Computed values

F8 H2 K1 Tc1 (space group P1̄, #2)
functional: r2SCAN+rVV10
monolayer electron affinity: 6.88 eV
monolayer total magnetic moment: 2 μB per formula unit
geometric thickness of one layer (without vdW radii): 2.51 angstrom
interlayer d-spacing of the bulk: 4.52 angstrom
closest atomic contact between neighboring layers: 1.55 angstrom

Hf3ZrS8 (space group R-3m)
functional: r2SCAN+rVV10
monolayer electron affinity: 5.17 eV
geometric thickness of one layer (without vdW radii): 2.88 angstrom
single-layer strain on separation from the parent crystal: 0.0 %
interlayer d-spacing of the bulk: 6.00 angstrom
closest atomic contact between neighboring layers: 3.76 angstrom

Ag2 Ba1 C2 O6 (space group P3̄, #147)
functional: r2SCAN+rVV10
monolayer electron affinity: 2.85 eV
geometric thickness of one layer (without vdW radii): 3.55 angstrom
single-layer strain on separation from the parent crystal: -0.8 %
interlayer d-spacing of the bulk: 6.16 angstrom
closest atomic contact between neighboring layers: 2.79 angstrom

Cl6 Ni1 Pt1 (space group P3̄1c, #163)
functional: r2SCAN+U+rVV10
monolayer electron affinity: 5.32 eV
monolayer total magnetic moment: 2 μB per formula unit
geometric thickness of one layer (without vdW radii): 2.67 angstrom
single-layer strain on separation from the parent crystal: 0.0 %
interlayer d-spacing of the bulk: 5.67 angstrom
closest atomic contact between neighboring layers: 3.60 angstrom

Ba1 Bi1 Ca1 I1 (space group R3̄m, #166)
functional: r2SCAN+rVV10
monolayer electron affinity: 3.44 eV
geometric thickness of one layer (without vdW radii): 11.93 angstrom
single-layer strain on separation from the parent crystal: -2.0 %
interlayer d-spacing of the bulk: 14.00 angstrom
closest atomic contact between neighboring layers: 4.02 angstrom

Cl2 F2 Fe1 Tl2 (space group C2/m, #12)
functional: r2SCAN+U+rVV10
monolayer electron affinity: 2.28 eV
geometric thickness of one layer (without vdW radii): 3.87 angstrom
interlayer d-spacing of the bulk: 6.54 angstrom
closest atomic contact between neighboring layers: 3.48 angstrom

Cl6 Sc1 V1 (space group C2/c, #15)
functional: r2SCAN+U+rVV10
monolayer electron affinity: 5.89 eV
monolayer total magnetic moment: 2 μB per formula unit
geometric thickness of one layer (without vdW radii): 2.82 angstrom
interlayer d-spacing of the bulk: 5.86 angstrom
closest atomic contact between neighboring layers: 3.64 angstrom

Ca(NH₂SO₃)₂·4H₂O (space group C2/c, #15)
functional: r2SCAN+rVV10
monolayer electron affinity: 0.86 eV
geometric thickness of one layer (without vdW radii): 5.57 angstrom
interlayer d-spacing of the bulk: 5.56 angstrom
closest atomic contact between neighboring layers: 1.80 angstrom

HgFe2Br6Cl2 (space group P-3)
functional: r2SCAN+U+rVV10
monolayer electron affinity: 6.11 eV
geometric thickness of one layer (without vdW radii): 9.15 angstrom
single-layer strain on separation from the parent crystal: 0.0 %
interlayer d-spacing of the bulk: 9.27 angstrom
closest atomic contact between neighboring layers: 3.72 angstrom

H2 O5 V2 (space group C2/m, #12)
functional: r2SCAN+U+rVV10
monolayer electron affinity: 4.43 eV
monolayer total magnetic moment: 2 μB per formula unit
geometric thickness of one layer (without vdW radii): 4.80 angstrom
interlayer d-spacing of the bulk: 4.91 angstrom
closest atomic contact between neighboring layers: 1.60 angstrom

F6 Pd2 Sr1 (space group C2/m, #12)
functional: r2SCAN+rVV10
monolayer electron affinity: 6.12 eV
geometric thickness of one layer (without vdW radii): 3.08 angstrom
interlayer d-spacing of the bulk: 5.46 angstrom
closest atomic contact between neighboring layers: 2.90 angstrom

O5 Se1 U1 (space group P2₁/m, #11)
functional: r2SCAN+rVV10
monolayer electron affinity: 5.01 eV
geometric thickness of one layer (without vdW radii): 3.20 angstrom
interlayer d-spacing of the bulk: 5.27 angstrom
closest atomic contact between neighboring layers: 2.86 angstrom

Cl6 Fe1 Mo1 (space group P3̄1c, #163)
functional: r2SCAN+U+rVV10
monolayer electron affinity: 5.64 eV
monolayer total magnetic moment: 2 μB per formula unit
geometric thickness of one layer (without vdW radii): 2.76 angstrom
single-layer strain on separation from the parent crystal: 0.2 %
interlayer d-spacing of the bulk: 5.79 angstrom
closest atomic contact between neighboring layers: 3.62 angstrom

BiCu3O2(SeO3)2I (space group Pmmn)
functional: r2SCAN+rVV10
monolayer electron affinity: 4.51 eV
monolayer total magnetic moment: 3 μB per formula unit
geometric thickness of one layer (without vdW radii): 5.98 angstrom
single-layer strain on separation from the parent crystal: 0.0 %
interlayer d-spacing of the bulk: 7.30 angstrom
closest atomic contact between neighboring layers: 2.85 angstrom

Cl6 Ir1 Rh1 (space group C2, #5)
functional: r2SCAN+rVV10
monolayer electron affinity: 4.76 eV
geometric thickness of one layer (without vdW radii): 2.62 angstrom
single-layer strain on separation from the parent crystal: 0.0 %
interlayer d-spacing of the bulk: 5.65 angstrom
closest atomic contact between neighboring layers: 3.56 angstrom

As1 Ge1 Te1 (space group Pnna, #52)
functional: r2SCAN+rVV10
monolayer electron affinity: 3.72 eV
geometric thickness of one layer (without vdW radii): 3.91 angstrom
interlayer d-spacing of the bulk: 6.42 angstrom
closest atomic contact between neighboring layers: 3.74 angstrom

At1 O2 Ta1 (space group Cmcm, #63)
functional: r2SCAN+rVV10
monolayer electron affinity: 4.45 eV
geometric thickness of one layer (without vdW radii): 7.48 angstrom
single-layer strain on separation from the parent crystal: 0.0 %
interlayer d-spacing of the bulk: 10.75 angstrom
closest atomic contact between neighboring layers: 4.24 angstrom

Br2 Gd2 Pb1 (space group P3̄m1, #164)
functional: r2SCAN+rVV10
monolayer electron affinity: 3.80 eV
geometric thickness of one layer (without vdW radii): 6.89 angstrom
single-layer strain on separation from the parent crystal: -0.3 %
interlayer d-spacing of the bulk: 9.83 angstrom
closest atomic contact between neighboring layers: 3.90 angstrom

Ge1 Sb1 Se1 (space group C2/m, #12)
functional: r2SCAN+rVV10
monolayer electron affinity: 4.28 eV
geometric thickness of one layer (without vdW radii): 3.37 angstrom
interlayer d-spacing of the bulk: 5.82 angstrom
closest atomic contact between neighboring layers: 3.58 angstrom

Br3 Cd2 F1 (space group C2/m, #12)
functional: r2SCAN+rVV10
monolayer electron affinity: 3.63 eV
geometric thickness of one layer (without vdW radii): 4.44 angstrom
interlayer d-spacing of the bulk: 6.86 angstrom
closest atomic contact between neighboring layers: 3.69 angstrom

HgC₄N₂H₄Cl₂ (space group C2/m, #12)
functional: r2SCAN+rVV10
monolayer electron affinity: 3.79 eV
geometric thickness of one layer (without vdW radii): 3.81 angstrom
interlayer d-spacing of the bulk: 5.83 angstrom
closest atomic contact between neighboring layers: 2.65 angstrom

Bi2 S1 Te2 (space group R3̄m, #166)
functional: r2SCAN+rVV10
monolayer electron affinity: 4.46 eV
geometric thickness of one layer (without vdW radii): 7.04 angstrom
single-layer strain on separation from the parent crystal: -0.3 %
interlayer d-spacing of the bulk: 10.18 angstrom
closest atomic contact between neighboring layers: 4.01 angstrom

Br2 I2 Mn1 Tl2 (space group C2/m, #12)
functional: r2SCAN+U+rVV10
monolayer electron affinity: 2.49 eV
geometric thickness of one layer (without vdW radii): 4.25 angstrom
interlayer d-spacing of the bulk: 7.09 angstrom
closest atomic contact between neighboring layers: 3.67 angstrom

Pt1 S2 (space group P6₃mc, #186)
functional: r2SCAN+rVV10
monolayer electron affinity: 4.62 eV
geometric thickness of one layer (without vdW radii): 2.49 angstrom
single-layer strain on separation from the parent crystal: -0.4 %
interlayer d-spacing of the bulk: 5.35 angstrom
closest atomic contact between neighboring layers: 3.52 angstrom